Formula; Space group; Method; Result
PuHBr2; No. 194; r²SCAN+rVV10; m_h* (ab plane) 18 m_0
PbP7; P21/c; r2SCAN; electron effective mass m* 0.71 m_0
BaTiNiAs2; No. 119; r2SCAN; calculated band gap 0.09 eV
ZnAl2(SeO3)4; No. 7; r2SCAN; "hole effective mass at 11 degrees from the crystallographic a direction 7.8 m_0; effective hole mass along a direction tilted 11° from the normal to the a–b plane 14 m_0; hole effective mass along b 15 m_0"
Tl3Zn2NiF9; P-3m1; r²SCAN+U; highest spin moment in any atom-centred sphere 1.76 μ_B
Ca2Mn2Si3O12; No. 142; r²SCAN+U; magnetic moment per atom 0.00 μ_B/atom
Na2CoCuH6; No. 164; r2SCAN; formation energy -0.21 eV atom⁻¹
ZrNbGa; No. 139; r2SCAN; "single-crystal elastic constant C11 173 GPa; single-crystal elastic constant C12 161 GPa; single-crystal elastic constant C13 77.8 GPa; single-crystal elastic constant C33 272 GPa; single-crystal elastic constant C44 78.1 GPa; single-crystal elastic constant C66 113 GPa"
La2RhAl3; No. 194; r2SCAN; "electric field gradient (EFG) V_zz at lanthanum nuclei 14.4 ×10²¹ V/m²; lanthanum electric field gradient (EFG) asymmetry parameter 0.00; La NQCC (absolute value) 71.8 MHz; highest-frequency La NQR line 15.4 MHz; electric field gradient (EFG) V_zz at rhodium nuclei 0.37 ×10²¹ V/m²; rhodium electric field gradient (EFG) asymmetry parameter 0.00"
C20H12N2O2; No. 2; r²SCAN+rVV10; "N NQCC (absolute value) 3.16 MHz; highest-frequency N NQR line 2.67 MHz"
Nb8Ru; I4/mmm; r2SCAN; "interband part of Im ε(ω) at a photon energy of 3 eV 18; interband part of Im ε(ω) at a photon energy of 5 eV 18"
Mg2Ni2Zn; No. 127; r2SCAN; "λ at the reflectance dip 440 nm; minimum reflectance of the dip 48 %"
Na2GaBSe4; No. 82; r2SCAN; "m*_DOS (electrons) 0.26 m_0; effective conduction band density of states (300 K) 3.4e+18 cm⁻³; energy difference between the first and second conduction bands 0.74 eV; hole mass 0.55 m_0; hole DOS effective mass 0.56 m_0; N_V (300 K) 1.1e+19 cm⁻³"
Ba2La3Cr3Ti2O15; No. 65; r²SCAN+U; "energy above hull (E_hull) 22 meV atom⁻¹; D_calc 6.49 g/cm3"
CaPtP; No. 187; r2SCAN; "reflectance at a wavelength of 450 nm 43 %; reflectance at a wavelength of 550 nm 55 %; reflectance at a wavelength of 633 nm 59 %; reflectance at a wavelength of 650 nm 59 %"
FePaF6; No. 71; r²SCAN+U; "mean atoms-in-molecules (AIM) charge on Fe 1.65 e; mean atoms-in-molecules (AIM) charge on Pa 2.93 e; mean atoms-in-molecules (AIM) charge on F -0.76 e"